First-principles data

Crystal; Symmetry; System; experiment; Method; Remark; Result
CrSCl; Pmmn; sheet, 2 layers; -; PBEsol+DMFT; -; "maximum long-time d-shell magnetic moment in the paramagnetic phase 3.124 μ_B; highest instantaneous on-site magnetic moment of the d electrons 3.322 μ_B"
MgZrPdAg; F-43m; (110) surface plane, 4.6 Å film; -; PET-MAD-S 1.6 (machine-learned potential); -; surface formation energy 1.3 J m-2
corundum-type indium oxide; R-3c; -; optical gap 3.7 eV (corundum (α)); TASK; -; calculated electronic band gap 2.8 eV
PdPtCu2O4; P2/m; -; -; r²SCAN; -; "crystal density 9.231 g/cm^3; mean distance to the closest neighbouring atom 1.957 Å; average distance between Pt and its 2 nearest neighbours 1.928 Å; average distance between Pd and its 2 nearest neighbours 1.973 Å"
Hf2ZrNbN4; P4/mmm; neutral N vacancy (next to 4 Hf and 2 Zr), 32-atom cell; -; PBEsol+DMFT; -; "maximum long-time d-shell magnetic moment in the paramagnetic phase 0.148 μ_B; highest instantaneous on-site magnetic moment of the d electrons 1.614 μ_B"
Pt6Cu5As; Immm; (001) surface, 11.8 Å film; -; GGA-PBEsol; -; calculated electronic band gap 0.0 eV
Hf2Ta3Nb2C7; I4mm; -; -; r²SCAN; -; density of states within about 0.4 eV of the Fermi energy 0.287 states/eV per atom
PdNiAu2Sn4; P2/m; Al substituting for Sn (6-fold site), 1 in 16; -; HSE; -; density of states within about 0.4 eV of the Fermi energy 0.316 states/eV per atom
Hf4GaAsN2; P-6m2; (11-20) surface plane, 8.2 Å film; -; HSE; -; calculated electronic band gap 0.0 eV
Ca2Ni4ZnP3; P-4m2; -; -; DFT-LDA; -; density of states within about 0.4 eV of the Fermi energy 0.535 states/eV per atom
B11 TiAu; P4/nmm; (100) surface, 6.6 Å film; -; HSE; -; calculated electronic band gap 0.0 eV
Ta7Mo; Im-3m; neutral Mo-on-Ta antisite (next to 8 Ta), 32-atom cell, Ta-rich; -; PET-OMat-S (machine-learned potential); -; E_f -0.2 eV
WSnS2Se2; Cm; 2D sheet, 2 layers; -; HISS; -; density of states within about 0.2 eV of the Fermi energy 0.243 states/eV per atom
MgTi2Pt2; P4/mbm; neutral C interstitial, 30-atom cell; -; r²SCAN; -; maximum atomic displacement in the host lattice 0.308 Å
Fe3Co2Pt; P-3m1; (10-10) surface plane, 10.5 Å film; -; GGA-PBEsol; -; calculated electronic band gap 0.0 eV
Ti4RuNi3; P4/mmm; -; -; r²SCAN; -; density of states within about 0.4 eV of the Fermi energy 1.143 states/eV per atom
FeNi14Si; P4/mmm; neutral silicon-on-nickel antisite (site 3 of 5), 32-atom cell, from the pure elements; -; optPBE-vdW; doubtful: it includes the strain energy of another functional's geometry; E_f -1.3 eV
TaCo7; Fm-3m; neutral cobalt-on-tantalum antisite, 32-atom cell, Ta-rich; -; GGA-PBEsol; -; E_f 0.6 eV
LaIn6; P4/nbm; -; -; MACE-MPA-0 (machine-learned potential); -; cell volume per atom 28 Å³ per atom
Ba3Se2Po; P-3m1; -; -; r²SCAN; -; ΔE_f -2.2 eV/atom
Li8N2Te; I4_1md; bromine dopant on a tellurium site, 1 in 4; -; DFT-LDA; -; "calculated largest energy gap near the Fermi level 1.665 eV; calculated gap between the highest occupied and lowest unoccupied levels 0.000 eV"
Sr4Ca2SSe3Te2; C2/m; -; -; HSE; -; alloy formation enthalpy from the C2/m parent compounds Ca6SSe3Te2 and Sr6SSe3Te2 28.33 meV atom⁻¹
BaCo2O3; P2/m; -; -; GGA-PBEsol; doubtful: it relaxed to a cell whose proportions differ from the given one's by over 8%; "density of states within about 0.4 eV of the Fermi energy 0.714 states/eV per atom; DOS spin polarization near E_F -60.79 %; highest spin moment of any atom 1.113 μ_B"
BaAu2SiSe4; I222; antimony dopant on a silicon site, 1 in 4; -; r²SCAN; -; "a 6.658 Å; length of lattice vector b 8.163 Å; lattice parameter c 8.389 Å; mean dopant-site bond length (CN = 4) 2.653 Å; volume change per atom 2.333 %"
HfNb2C3; P-3m1; zirconium dopant on a niobium site, 1 in 8; -; HSE; -; density of states within about 0.4 eV of the Fermi energy 0.226 states/eV per atom
SnGe2Si5; Pm; carbon dopant on a germanium site (next to 3 Si and 1 Sn), 1 in 8; -; HISS; -; "calculated largest energy gap near the Fermi level 0.835 eV; calculated gap between the highest occupied and lowest unoccupied levels 0.835 eV"
hafnium oxide; -; (110)-oriented film, about 11 Å thick, with S for the outermost O; -; GGA-PBEsol; -; E_vac − E_CBM 3.9 eV
pseudolyonsite (copper(II) orthovanadate); -; manganese dopant on a copper site (site 1 of 2), 1 in 6; -; PBE0-1/3; not the ground state; "calculated gap between the highest occupied and lowest unoccupied levels 0.000 eV; total spin moment m_s of the cell 8 μ_B; highest spin moment of any atom 3.784 μ_B"
Pd2AgSn; P4/mmm; -; -; SCAN+rVV10; -; density of states within about 0.4 eV of the Fermi energy 0.442 states/eV per atom
PtPd8As2; P-1; -; -; r²SCAN; -; density of states within about 0.4 eV of the Fermi energy 0.641 states/eV per atom
VRuMo2O10; P4; neutral oxygen vacancy (next to 1 V), 28-atom cell, from the pure elements; -; r²SCAN; -; E_f 3.0 eV
LiRhF6; R-3; iridium dopant on a rhodium site, 1 in 4; -; r²SCAN; doubtful: two programs disagree under PBEsol; substitution energy E_sub -0.5 eV